Computed values

surface reaction Al(CH3)* + H* = Al* + CH4* on the Al/Rh-terminated (110) facet of RhAl / harmonic transition-state theory on rev-vdW-DF2 (remark: this method missed its lab check on barriers) / 200 °C forward rate constant per site at unit coverages, log10(k/s⁻¹): -7.5 / 300 °C forward rate constant per site at unit coverages, log10(k/s⁻¹): -3.9 / 400 °C forward rate constant per site at unit coverages, log10(k/s⁻¹): -1.5 / common logarithm of the rate constant of the back reaction in s⁻¹ per site, at 300 °C and unit coverages: 1.6
zinc-blende InP (F-43m), Mo on the In site / HSE06 (remark: less sure for a partly filled d or f shell) / (+/0) charge transition level above the VBM: 1.01 eV / (+/0) charge transition level below the CBM: 0.41 eV
an isolated pair of neutral Sc and Cs atoms, lowest electronic state found / scalar-relativistic r2SCAN / highest occupied orbital eigenvalue ε_H at 2 Å: -2.80 eV / highest occupied orbital eigenvalue ε_H at 2.2 Å: -2.96 eV / highest occupied orbital eigenvalue ε_H at 2.4 Å: -2.91 eV / highest occupied orbital eigenvalue ε_H at 2.6 Å: -2.88 eV / highest occupied orbital eigenvalue ε_H at 2.8 Å: -2.84 eV / highest occupied orbital eigenvalue ε_H at 3 Å: -2.63 eV
amorphous Ga-Zn oxide (Ga:Zn = 2:1), O atom (neighbours Ga at 1.86 Å (which has 4 O), Zn at 1.95 Å (5 O), Ga at 2.03 Å (4 O), Ga at 2.09 Å (5 O); 3.92 Å from the defect) at an O vacancy holding two H (charge 0; as two H on metals; the missing O was bonded to 3 Ga; nearest metals Ga at 1.9 Å, Ga at 2.0 Å, Ga at 2.4 Å, Ga at 3.3 Å and Ga at 3.4 Å) / r²SCAN (remark: not checked against measurements; a learned potential made the glass; with the core hole its sign may differ) / initial-state contribution to the O 1s binding energy shift from the average over O atoms in the defect-free film: 0.15 eV / initial-state oxygen 1s core-electron binding energy minus that of the same atom without the defect: 0.51 eV